First-principles data

Q: What does r²SCAN give for PdSi6 (palladium silicide) (P21/m, monoclinic)?
A: The formation enthalpy is -0.07 eV/atom.